Al at the Σ5 (310)[001] symmetric tilt grain boundary in fcc Ir, solute coverage 1.07 atoms/nm² by DFT-r2SCAN (remark: this method missed its lab check) -> segregation energy at the most favorable segregation site, referenced to the lowest-energy bulk Ir site (negative means segregation is favorable) -0.18 eV